crystal & symmetry & method & net moment [μB/atom] \\
\hline
PdNi & R$\bar{3}$m & BLYP+SOC & 0.52 \\
TiHg & Pmma & MS-B86bl & 0.67 \\